formula; symmetry; functional; remark; B/G ratio; longitudinal wave speed c_L [km s⁻¹]; shear wave velocity [km s⁻¹]; Debye velocity [km s⁻¹]; Debye temperature θ_D [K]; amorphous limit of the lattice thermal conductivity [W/(m K)]
monoclinic Au8In3; C2/m; r²SCAN; metallic, and in good metals electrons carry most of the heat; 10.2; 2.74; 0.80; 0.92; 103; 0.35
orthorhombic Mg3MnRh4; Pmmm; r²SCAN; metallic, and in good metals electrons carry most of the heat; 1.93; 5.50; 3.05; 3.39; 415; 1.1
monoclinic Sr2CdUO6; P21/c; r²SCAN; -; 2.64; 5.06; 2.54; 2.85; 344; 0.93
TiTa2S4; C2/m; r²SCAN; metallic, and in good metals electrons carry most of the heat; 1.73; 5.18; 2.96; 3.29; 377; 0.92
monoclinic AgV2(PO4)(P2O7); C2/c; r2SCAN+U; -; 2.14; 6.59; 3.54; 3.95; 519; 1.5
triclinic Cu2WO4; P-1; r²SCAN; -; 2.41; 3.64; 1.88; 2.10; 270; 0.76
tetragonal Sc4MgAu5; P4/mmm; r²SCAN; metallic, and in good metals electrons carry most of the heat; 2.68; 3.93; 1.96; 2.20; 245; 0.61
monoclinic Ba2InGa2As4; C2/m; r2SCAN+rVV10; metallic, and in good metals electrons carry most of the heat; 2.22; 3.65; 1.93; 2.16; 217; 0.47